[r2SCAN+U] magnesium manganese molybdenum oxide (Mg2MnMoO6) [P1]: magnetization M = 0.50 μ_B/atom